Formula  Space group  System  Theory  Single-grain lattice thermal conductivity κl (a axis, 100 nm grain) [W m⁻¹ K⁻¹]  b-axis lattice thermal conductivity of a single 100 nm grain [W m⁻¹ K⁻¹]  Lattice contribution to the thermal conductivity along c within one grain of size 100 nm [W m⁻¹ K⁻¹]
PbFe2(AsO4)2(OH)2  #12  at 300 K  r²SCAN+U  1.7  1.9  1.4
arsenic dioxide (AsO2)  #2  at 600 K  r²SCAN+rVV10  2.7  1.3  3.5
GeIrSe  #4  at 600 K  r2SCAN meta-GGA  5.0  5.5  5.3
Cd2SnSiAs4  I-4  at 300 K  r²SCAN+rVV10  2.7  2.7  2.2
SrCrVO5 (strontium chromium vanadium oxide)  #15  at 600 K  r²SCAN+U  2.1  2.0  2.2
CrVS4 (chromium vanadium sulfide)  #187  at 300 K  r²SCAN+rVV10  34  34  1.2
ZnInGaTe4 (zinc indium gallium telluride)  #82  at 600 K  r²SCAN+rVV10  1.6  1.6  1.2
Ga2SiTe  I-42d  at 300 K  r²SCAN+rVV10  5.8  5.8  4.5